Simulation summary

Cs2AgSrF6 (space group I4/mmm)
functional: DFT-r2SCAN
formation energy per atom: -2.84 eV/atom

SrZnOTe (space group Cmc21)
functional: DFT-r2SCAN
electron effective mass for density of states calculations: 0.23 m₀
CB effective density of states at 300 K: 2.8e+18 per cm³
energy separation between the two lowest conduction bands: 0.72 eV
hole effective mass: 0.47 m₀
m*_DOS,h: 0.80 m₀
valence-band effective DOS at 300 K: 1.8e+19 per cm³

DyNiP (space group P63/mmc)
functional: DFT-r2SCAN
bulk modulus B: 135 GPa

V₂CoGe (space group P2₁/m)
functional: DFT-r2SCAN
maximum spin moment within an atomic sphere: 1.43 μB